tin dibromide (space group C2/m, No. 12), [100] axis strained by +1.5%, remaining dimensions unchanged | LDA | minimum optical phonon frequency ω_min at the Γ point (imaginary modes negative): 26.42 cm⁻¹
Al4AsS3 (space group I4/mmm, No. 139), +3.6% [001] uniaxial strain | CHGNet 0.3.0 (machine-learned potential) | minimum optical phonon frequency ω_min at the Γ point (imaginary modes negative): -360.2 cm⁻¹
PbGe7 (space group R3, No. 146) | GFN1-xTB (tight binding) | minimum optical phonon frequency ω_min at the Γ point (imaginary modes negative): 35.42 cm⁻¹
InGa4AlSb6 (space group P3m1) | PET-MAD-S 1.6 (machine-learned potential) | minimum optical phonon frequency ω_min at the Γ point (imaginary modes negative): 26.11 cm⁻¹ | κl,avg (300 K): 13.55 W m-1 K-1 | κ_lat ⊥ c at 300 K: 15.64 W m-1 K-1 | κph ∥ c at 300 K: 9.355 W m-1 K-1 | lattice thermal conductivity (κxx + κyy + κzz)/3 at 300 K with one isotope per element: 13.74 W m-1 K-1
Hf2Ti2As (space group P-3m1, No. 164) | MACE-MPA-0 (machine-learned potential) | minimum optical phonon frequency ω_min at the Γ point (imaginary modes negative): 63.41 cm⁻¹
Rh3PtAl4 (space group Pmmm, No. 47), at 6 GPa | HSE06 | minimum optical phonon frequency ω_min at the Γ point (imaginary modes negative): 103.2 cm⁻¹
ScMo5 (space group C2/m, No. 12), (001)-plane biaxial strain: +0.75% | GGA-PBEsol | minimum optical phonon frequency ω_min at the Γ point (imaginary modes negative): 145.2 cm⁻¹
Ti3W2 (space group R-3m, No. 166) | EAM (force field) | minimum optical phonon frequency ω_min at the Γ point (imaginary modes negative): 150.9 cm⁻¹
LuCoIrGe2 (space group I-4m2, No. 119), (001)-plane biaxial strain: +0.75% | GGA-PBEsol | minimum optical phonon frequency ω_min at the Γ point (imaginary modes negative): 89.58 cm⁻¹
WCo2B4 (space group Immm, No. 71) | PET-OMat-S (machine-learned potential) | minimum optical phonon frequency ω_min at the Γ point (imaginary modes negative): 140.4 cm⁻¹
RbBa2TaO5 (space group Immm, No. 71), (010)-plane biaxial strain: -1.6% | GGA-PBEsol | minimum optical phonon frequency ω_min at the Γ point (imaginary modes negative): 54.66 cm⁻¹ | mean electronic dielectric constant ε∞: 4.244 | polarization-averaged long-wavelength refractive index: 2.060
ZrPtCuAl (space group F-43m, No. 216) | GGA-PBEsol | minimum optical phonon frequency ω_min at the Γ point (imaginary modes negative): 88.78 cm⁻¹
stannite Cu2CdSiTe4 (space group I-42m), -3% uniaxial strain along [100] | HSE06 | minimum optical phonon frequency ω_min at the Γ point (imaginary modes negative): 44.22 cm⁻¹
Ag2GeTeO6 (space group R3, No. 146), keeping the Ag2SiTeO6 lattice | GGA-PBEsol | minimum optical phonon frequency ω_min at the Γ point (imaginary modes negative): 79.75 cm⁻¹
Au2In2BiSb (space group R3m, No. 160) | SevenNet-l3i5 (machine-learned potential) | minimum optical phonon frequency ω_min at the Γ point (imaginary modes negative): 22.30 cm⁻¹
ordered Cd0.6Zn0.4Se0.4Te0.6 (space group Imm2, No. 44), (010)-plane biaxial strain: -2% | Stillinger-Weber (force field) | minimum optical phonon frequency ω_min at the Γ point (imaginary modes negative): 40.10 cm⁻¹